{"compound": "tetragonal yttrium indium nitride (YInN2)", "space_group": "P4/mmm, tetragonal", "system": "(001) biaxial strain, ε = -2%", "method": "GGA-PBE", "volume [Å3/atom]": 13.7}
{"compound": "orthorhombic ordered Sn0.5Si0.5O2", "space_group": "Cmmm, orthorhombic", "system": "(010) biaxial strain, ε = +0.5%", "method": "GGA-PBEsol", "volume [Å3/atom]": 10.0}
{"compound": "Al2Ga3P5", "space_group": "R3m", "method": "GGA-PBEsol", "volume [Å3/atom]": 20.2}
{"compound": "Ru11Rh", "space_group": "Amm2", "system": "+2.4% biaxial strain in the (010) plane", "method": "r²SCAN", "volume [Å3/atom]": 14.0}